Simulation summary

WS2, recoiling W atom, 2H polytype, bonded to 6 S, 150-atom cell at 0 K, at r2SCAN+rVV10's lattice, kicked along [1 -0.71 -0.29 -0.73], 24° from pointing at a bonded neighbour, on a line that passes 1.0 Å from the S atom 2.2 Å ahead; r²SCAN molecular dynamics (remark: not checked against measurements; from the kinematics of one head-on collision with a free atom); minimum incident H ion energy to transfer the threshold displacement energy (any surviving defect): 830 eV; minimum incident He ion energy to transfer the threshold displacement energy (any surviving defect): 216 eV; minimum incident B ion energy to transfer the threshold displacement energy (any surviving defect): 85.8 eV; minimum incident F ion energy to transfer the threshold displacement energy (any surviving defect): 53.0 eV; minimum incident Ar ion energy to transfer the threshold displacement energy (any surviving defect): 30.7 eV; minimum incident As ion energy to transfer the threshold displacement energy (any surviving defect): 21.9 eV
gaseous BaBr, name: barium monobromide; binary-encounter-Bethe (BEB) theory on G0W0 levels//ωB97X-D3(BJ) (remark: this method missed its lab check; too low, as an outer core shell is left out); total electron ionization (EI) cross-section maximum: 11.6 Å²
HCOO* on CO-precovered Mo(110), 10.7 CO nm⁻², surface cell area 1.12 nm²; r²SCAN+rVV10//rev-vdW-DF2 (remark: the same calculation in rev-vdW-DF2 missed its lab check on clean surfaces); E_form (ref. H2O(g), CH4(g), H2(g)): 0.92 eV; weakening of adsorption relative to the clean surface (positive if weaker): 1.02 eV
TS3 for Si–N cleavage in SiF3-N(SiH3)2 (Si3N4 cluster model) by HF in water, 4 further explicit waters, etchant at 1 mol/L, associative path; at this point: Si-O forms; ωB97M-V/SMD//B3LYP-D4; Wiberg bond index of the Si–N bond to the leaving group: 0.47; IAO charge on the central Si atom: 2.04 e; IAO charge q(N) of the leaving atom: -1.11 e; Si-O Wiberg bond order (forming bond): 0.05
amorphous mixed oxide of indium, gallium and zinc in the atomic proportions 1:3:6, Zn atom (bonded to 3 O and 1 H; to 4 O without the defect; 1.75 Å from the defect) at an O vacancy holding one H (charge +1; as H on metal; the missing O was bonded to 1 Ga and 3 Zn; nearest metals Zn at 1.6 Å, Ga at 2.3 Å, Zn at 2.5 Å, Ga at 3.0 Å and Zn at 3.2 Å); r2SCAN (remark: not checked against measurements; a learned potential made the glass; without the cell's charged background, about 0.2 eV higher per unit of positive charge; with the core hole its sign may differ); initial-state Zn 1s core-level binding energy shift relative to the Zn average in the defect-free film: 0.78 eV; initial-state ΔBE(Zn 1s) vs. the same atom without the defect: 0.08 eV
amorphous Al2O3 with 7.2 OH per nm², band of the symmetric Si-C stretch of CH3 bonded to Si (mixed with the Al-O stretch of O bonded to Al and Si; one mode per cell) at the reacting site after the step O-H* + SiMe3(NMe2) → O-SiMe3* + HNMe2, 1.1 nm² cell; rev-vdW-DF2 (remark: such values missed their lab check in r2SCAN+rVV10; one small patch, and a learned potential made the glass; the product may have lower forms); harmonic vibrational wavenumber ν̃: 634 cm-1
alpha-Ge, Ga-vacancy pair (Ga_Ge–V_Ge), at the measured lattice, charge 0, spin 1/2, about Cs symmetry, nucleus: Ge with 3 Ge at 2.48 to 2.53 Å, 3.58 Å from the atom with the most spin, mean of 2 alike; PBEsol on HSE06 geometries (remark: sensitive to the k-mesh; rough, as it's sensitive to the k-mesh; the isotropic part lacks core polarization); isotropic hyperfine coupling A_iso of the ⁷³Ge nucleus: -19.1 MHz; ⁷³Ge anisotropic hf coupling A_aniso (A∥ = A_iso + 2A_aniso): -0.96 MHz
reaction Ti(N(CH3)2)Cl2* → Ti(N(CH3)2)Cl* + Cl* on Si-terminated C49-TiSi2(021) (axes a < c < b); harmonic transition-state theory on optB88-vdW//rev-vdW-DF2 (remark: the same calculation in rev-vdW-DF2 missed its lab check on barriers); log₁₀ of the forward rate constant kf (s⁻¹) at 200 °C: 9.8; log₁₀ of the forward rate constant kf (s⁻¹) at 300 °C: 10.2; log₁₀ of the forward rate constant kf (s⁻¹) at 400 °C: 10.4; base-10 logarithm of the per-site reverse rate constant in s⁻¹ at 300 °C and unit coverages: 6.8
first-order saddle point on the gas-phase ligand-exchange pathway from NiCl2 + SiH2Cl2 to NiHCl + SiHCl3, step 1 of the 2-step triplet mechanism; ωB97X-V; Si–Cl separation for the bond created by the reaction: 2.28 Å; Si-Cl Mayer bond order (bond formed by the reaction): 0.73
clean (10-10) surface of AlN, reaction GeH4(g) → GeH3* + H* (dissociative adsorption; GeH3 goes to the Al atom and H to the N atom) at two top atoms that face each other across a trough (bare Al and bare N), 1.23 nm² surface cell; r²SCAN+rVV10; ΔE_ZPE of the intrinsic activation barrier (adsorbed state → TS): -0.10 eV; ZPE(TS) − ZPE(separated reactants): -0.05 eV; zero-point correction to E_ads before reaction: 0.04 eV; ZPE contribution to the overall reaction energy, from the separated reactants to the product: 0.11 eV
F on O's site in amorphous InGaZnO4 (cooled at 3 K/ps), at an O site originally bonded to Ga at 1.89 Å, Ga at 1.89 Å, Ga at 1.92 Å, Fermi level at the conduction band minimum, against ½F2 and ½O2; HSE06 (relaxed in HSE06) (remark: a learned potential made the glass; not checked against measurements; one site in one model; includes a lasting rearrangement of the glass); energy required to form the defect in charge state +1: -1.29 eV
2H-MoS2 (P63/mmc) substitutionally doped with carbon to 7.7×10²⁰ cm⁻³ (2.08% of the sulfur sites), bulk layered compound, periodic impurities in the neutral charge state, lattice vectors from r2SCAN+rVV10 before doping, SOC off; TASK on r²SCAN+rVV10 geometries (remark: not checked against measurements); doping-induced shift of the lowest level of the split conduction band edge: 0.041 eV; CB-edge spectral weight in the lowest split level: 81 %; energy shift on doping of the second-lowest component of the split conduction band minimum: 0.273 eV; CB-edge spectral weight in the 2nd-lowest split level: 8 %